Computed values

- TlCaCo2Cl8 (P-1, no. 2): r2SCAN+U+rVV10 electron effective mass for density of states calculations 9.2 m_0, effective DOS Nc (T = 300 K) 7e+20 cm⁻³, energy separation to the next conduction band of the same spin 2.59 eV, hole effective mass 7.3 m_0, density of states effective mass of holes 5.9 m_0, effective valence band density of states (300 K) 3.6e+20 cm⁻³
- Cs4Pa3UO12 (Im-3m, no. 229): r2SCAN absolute local spin moment on U including SOC 0.86 μ_B, total spin magnetic moment with spin-orbit coupling 0.94 μB per formula unit